r2SCAN+D3(BJ) predicts that a two-dimensional (2D) nanosheet of thiodithiazyl dichloride in P2_1, No. 4 (2-layer stack) has an orientationally averaged effective hole mass (harmonic average) of 1.943 m0.
DFT-PBEsol gives Sr5CaO6 in C2/m, No. 12 an orientationally averaged effective hole mass (harmonic average) of 0.822 m0, a modulus of rigidity (Hill average) of 61.53 GPa, a Young's modulus E in the Hill approximation of 152.2 GPa, a ν_VRH of 0.237 and an isotropic aggregate VP of 6.041 km/s.
TASK gives Cs3Bi3S3Te2Se in Cm, No. 8 (remark: doubtful) an orientationally averaged effective hole mass (harmonic average) of 1.671 m0.
DFT (LDA) gives GeBiSbTe4 in C2/m, No. 12 an orientationally averaged effective hole mass (harmonic average) of 0.110 m0.